First-principles data

alpha-Al2O3, Y(Al)-Y(Al), charge +2, spin 1, about C1 symmetry, nucleus: O with 3 Al at 1.87 to 2.02 Å, with the most spin by r2SCAN on HSE06 geometries (remark: in a test radical the isotropic part was over 25% off the all-electron value) -> isotropic hyperfine parameter a for ¹⁷O -38.2 MHz, A_dip(¹⁷O) (A∥ = A_iso + 2A_dip) -47.3 MHz